Al2ScLaO6 (P4/mmm) / DFT (r2SCAN) / harmonic mean of the directional hole effective masses 0.787 m0
C4H6I2N2Zn (Cmcm), at 4 GPa / HSE06+D3(BJ) (remark: doubtful) / harmonic mean of the directional hole effective masses 0.682 m0
ZnAg2Cl4 (Aem2) / GFN1-xTB (tight binding) (remark: doubtful) / harmonic mean of the directional hole effective masses 5.443 m0
La2Se2HF (P-6m2) / DFT (r2SCAN) / harmonic mean of the directional hole effective masses 1.012 m0 / Voigt–Reuss–Hill shear modulus 47.95 GPa / VRH-averaged elastic modulus E 119.9 GPa / elastic modulus C11 157.7 GPa / elastic modulus C12 62.48 GPa
Tl2ScYSe4 (P1) / DFT (r2SCAN) / harmonic mean of the directional hole effective masses 0.269 m0 / configurational energy (P2/m ordering taken as zero) -2.540 meV atom⁻¹
n-decane (C10H22), at a pressure of 2 GPa / rVV10 (remark: doubtful) / harmonic mean of the directional hole effective masses 1.945 m0
Rb2TaNbO6 (Imm2), +1.12% shear strain between [010] and [100] / DFT-PBEsol (remark: doubtful) / harmonic mean of the directional hole effective masses 1.581 m0
OsN3O3Br (P63mc) / r2SCAN+D3(BJ) (remark: doubtful: two programs disagree under rVV10) / harmonic mean of the directional hole effective masses 2.899 m0
Al2MgO4 (R3m), uniaxial strain ∥ [11-20]: -3.6% / hybrid DFT (HSE06) (remark: doubtful) / harmonic mean of the directional hole effective masses 1.696 m0
Zn3Cd4MgS8 (P3m1), uniaxial strain ∥ [0001]: -0.8% / GAM / harmonic mean of the directional hole effective masses 0.624 m0
Rb2SiF6 (Fm-3m) / DFT (LDA) (remark: doubtful) / harmonic mean of the directional hole effective masses 8.184 m0
ordered CdSe0.5Te0.5 (P-4m2), [100] axis strained by +3%, remaining dimensions unchanged / DFT (r2SCAN) / harmonic mean of the directional hole effective masses 0.208 m0 / E(ε) − E(0) 5.423 meV atom⁻¹ / σ (uniaxial, tension positive) 2.016 GPa
YMg2SbO6 (R3), constrained to the Mg2YBiO6 lattice / DFT (r2SCAN) (remark: doubtful) / harmonic mean of the directional hole effective masses 3.682 m0
BeSe (P-3m1) / r2SCAN+D3(BJ) / harmonic mean of the directional hole effective masses 0.488 m0
Al2InScCu4S4Se4 (C2), (100) biaxial strain, ε = +2% / DFT (r2SCAN) / harmonic mean of the directional hole effective masses 1.218 m0 / E(ε) − E(0) 5.806 meV atom⁻¹ / average in-plane normal stress (+ tensile, − compressive) 2.277 GPa
C6H7FO3 (P1), at a pressure of 2 GPa / r2SCAN+rVV10 (remark: doubtful) / harmonic mean of the directional hole effective masses 5.798 m0
C16H6S6 (C2/c), at a pressure of 1.5 GPa / r2SCAN+D4 / harmonic mean of the directional hole effective masses 1.078 m0
NbGaSr2O6 (I4/m) / WC (remark: doubtful) / harmonic mean of the directional hole effective masses 1.440 m0
C3H12TlN (R3m), at 3 GPa / SCAN+rVV10 (remark: doubtful) / harmonic mean of the directional hole effective masses 0.918 m0
Pb2TiSnO6 (Fm-3m) / DFT-PBEsol / harmonic mean of the directional hole effective masses 0.525 m0 / Voigt–Reuss–Hill shear modulus 46.56 GPa / VRH-averaged elastic modulus E 128.4 GPa / elastic modulus C11 296.8 GPa / elastic modulus C12 116.3 GPa
VGaO4 (I41/amd) / MS2 / harmonic mean of the directional hole effective masses 1.883 m0
AuCaF5 (P-1) / MVS (remark: doubtful) / harmonic mean of the directional hole effective masses 5.360 m0
HgAgSI (Pmma), (001) biaxial strain, ε = +1.6% / SCAN (remark: doubtful) / harmonic mean of the directional hole effective masses 1.435 m0
C18H18Cl2N2O2 (P-1), (010) biaxial strain, ε = -1% / r2SCAN+rVV10 / harmonic mean of the directional hole effective masses 2.918 m0 / E(ε) − E(0) 0.111 meV atom⁻¹ / average in-plane normal stress (+ tensile, − compressive) -0.236 GPa